First-principles data

compound & experimental value & theory & remark & result \\
\hline
Pm-3m LaPb3(110) on F-43m VFeSb(110) & - & r2SCAN+rVV10 with HSE06 band edges & this method failed a lab check: a barrier's change between two metals on one substrate & E$_c$ − E$_F$ at the interface 0.726 eV; E$_F$ − E$_v$ at the interface 0.719 eV \\
IrO$_2$(110)/CaSc$_2$O$_4$(001) contact & - & r2SCAN+rVV10 with HSE06 band edges & this method failed a lab check: a barrier's change between two metals on one substrate & E$_c$ − E$_F$ at the interface 3.44 eV; E$_F$ − E$_v$ at the interface 1.75 eV \\
Im-3m Fe(100) on P42/mnm ZnF2(110) & - & r2SCAN+rVV10 with HSE06 band edges & this method failed a lab check: a barrier's change between two metals on one substrate & E$_c$ − E$_F$ at the interface 1.33 eV; E$_F$ − E$_v$ at the interface 4.82 eV \\
Cr(110) in contact with La-terminated La$_2$SiO$_5$(010) & - & r2SCAN+rVV10 with HSE06 band edges & - & E$_c$ − E$_F$ at the interface 2.05 eV \\
YGa$_2$(0001)/AlN(0001)A contact, lattice match 3 & - & r2SCAN+rVV10 with HSE06 band edges & this method failed a lab check: a barrier's change between two metals on one substrate & E$_c$ − E$_F$ at the interface 2.50 eV; E$_F$ − E$_v$ at the interface 3.14 eV \\
Ti(0001)/MoSe$_2$(0001) contact, lattice match 2 & - & r2SCAN+rVV10 with HSE06 band edges & this method failed a lab check: a barrier's change between two metals on one substrate & E$_c$ − E$_F$ at the interface 0.583 eV; E$_F$ − E$_v$ at the interface 0.818 eV \\
Ir(111) on Ga2O3(010) (β-gallia structure) & Ir on Ga2O3 (β): Schottky barrier for electrons = 1.29 eV (n-type, e-beam evaporated contact, ideality factor 1.45, I-V) & r2SCAN+rVV10 with HSE06 band edges & - & E$_c$ − E$_F$ at the interface 1.39 eV \\
VRh$_3$(110)/rhombohedral LaAlO$_3$(11$\bar{2}$0) contact & - & r2SCAN+rVV10 with HSE06 band edges & this method failed a lab check: a barrier's change between two metals on one substrate & E$_c$ − E$_F$ at the interface 1.65 eV; E$_F$ − E$_v$ at the interface 3.60 eV \\